Computed values

1. lanthanum yttrium zirconium oxide (La<sub>3</sub>YZr<sub>4</sub>O<sub>14</sub>) (No. 166): PBE (remark: doubtful: the cell and its end members may not have kept one structure) mixing energy relative to La<sub>2</sub>Zr<sub>2</sub>O<sub>7</sub> and Y<sub>2</sub>Zr<sub>2</sub>O<sub>7</sub> in the Fd-3m structure 1.950 meV per atom
2. lanthanum yttrium zirconium oxide (LaY<sub>3</sub>Zr<sub>4</sub>O<sub>14</sub>) (No. 166): r2SCAN mixing energy relative to La<sub>2</sub>Zr<sub>2</sub>O<sub>7</sub> and Y<sub>2</sub>Zr<sub>2</sub>O<sub>7</sub> in the Fd-3m structure 3.553 meV per atom